WO<sub>3</sub> in P-42<sub>1</sub>m, +1.5% biaxial strain in the (001) plane
functional: DFT-HSE06
theoretical direct gap E<sub>g</sub>,dir: 3.036 eV
experiment: unstrained WO3 (P21/c): smallest direct gap 3.5 eV (direct optical gap, photoelectrochemical)

Ra2SrCaBr8 in C2/m, +2% uniaxial strain along [010]
functional: DFT-HSE06
theoretical direct gap E<sub>g</sub>,dir: 5.301 eV
ΔE vs. the undeformed cell: 0.567 meV atom⁻¹
tension-positive uniaxial stress: 0.262 GPa

CdHfO<sub>3</sub> in R-3
functional: B1WC
theoretical direct gap E<sub>g</sub>,dir: 4.543 eV

NaGaSe<sub>2</sub> in P-3m1, on the lattice of NaAlSe2
functional: DSH
theoretical direct gap E<sub>g</sub>,dir: 2.460 eV

ordered GaSe<sub>0.5</sub>S<sub>0.5</sub> in R3m
functional: rev-vdW-DF2
theoretical direct gap E<sub>g</sub>,dir: 1.027 eV

Cs2K2OBr2 in I4/mmm, on the lattice of Cs2K2OI2
functional: DFT-HSE06
theoretical direct gap E<sub>g</sub>,dir: 2.432 eV

Fr<sub>2</sub>RhF<sub>5</sub> in P4/mmm, -1% biaxial strain in the (001) plane
functional: r²SCAN+D3(BJ)
theoretical direct gap E<sub>g</sub>,dir: 0.775 eV

Rb<sub>2</sub>Cd<sub>2</sub>F<sub>4</sub>BrCl in I4mm
functional: PBEsol+D3(BJ)
theoretical direct gap E<sub>g</sub>,dir: 2.887 eV

Sr4GeSeI2 in P2/m
functional: optB88-vdW
theoretical direct gap E<sub>g</sub>,dir: 0.198 eV

BaB2TiO6 in R-3, on the lattice of BaB2HfO6
functional: r²SCANh
theoretical direct gap E<sub>g</sub>,dir: 3.528 eV

Ga<sub>3</sub>AlSb<sub>3</sub>As in Cm
functional: DFT-HSE06
theoretical direct gap E<sub>g</sub>,dir: 0.473 eV
hole eff. mass (directional harmonic avg.): 0.110 mₑ

chalcopyrite AgGaS<sub>2</sub>, -4.5% biaxial strain in the (001) plane
functional: LDA+SOC
theoretical direct gap E<sub>g</sub>,dir: 0.891 eV
experiment: unstrained AgGaS2 (chalcopyrite, I-42d): band gap 2.64 eV

Ca<sub>3</sub>Al<sub>2</sub>O<sub>6</sub> in I4/mmm
functional: DFT-PBEsol
theoretical direct gap E<sub>g</sub>,dir: 2.708 eV

In<sub>3</sub>GaSe<sub>2</sub>S<sub>2</sub> in R3m
functional: HSE06+D3(BJ)
theoretical direct gap E<sub>g</sub>,dir: 1.494 eV

cristobalite-type AlPO<sub>4</sub> in I-4, -1% biaxial strain in the (001) plane
functional: B1WC
theoretical direct gap E<sub>g</sub>,dir: 7.553 eV
ΔE vs. the undeformed cell: 0.668 meV atom⁻¹
mean in-plane stress σ<sub>∥</sub> (positive = tensile): -0.358 GPa

MgTiIrAl in F-43m
functional: DFT-r2SCAN
theoretical direct gap E<sub>g</sub>,dir: 1.483 eV

ordered PbS<sub>0.6</sub>Se<sub>0.4</sub> in C2/m
functional: GLLB-SC
theoretical direct gap E<sub>g</sub>,dir: 1.089 eV

irarsite (IrAsS) in P2<sub>1</sub>3
functional: DFT (LDA)
theoretical direct gap E<sub>g</sub>,dir: 2.094 eV

LiI in P-3m1, +1% uniaxial strain along [1-100]
functional: DD-r²SCANH
theoretical direct gap E<sub>g</sub>,dir: 6.675 eV
experiment: unstrained LiI (Fm-3m): band gap 5.9 eV

Al<sub>7</sub>NP<sub>3</sub>As<sub>3</sub> in R3m
functional: optB86b-vdW
theoretical direct gap E<sub>g</sub>,dir: 0.334 eV

BeGa<sub>2</sub>SiN<sub>4</sub> in I-42m
functional: DFT-r2SCAN
theoretical direct gap E<sub>g</sub>,dir: 3.954 eV

AsF<sub>4</sub> in P1
functional: GW (G0W0 from r²SCAN)
theoretical direct gap E<sub>g</sub>,dir: 9.008 eV

Ba1 Ni1 O2 in Cmcm, orthorhombic, sheared by +2.4% between the [001] and [010] axes
functional: DFT-HSE06
theoretical direct gap E<sub>g</sub>,dir: 2.827 eV
ΔE vs. the undeformed cell: 0.711 meV atom⁻¹
τ: 0.598 GPa

MgZn<sub>2</sub>SSe<sub>2</sub> in I-4m2, +2% biaxial strain in the (100) plane
functional: PBEsol+D3
theoretical direct gap E<sub>g</sub>,dir: 1.528 eV